DFT results

## AgCrS$_2$ in R3m, rhombohedral
r2SCAN+rVV10 results
calculated band gap: 1.4 eV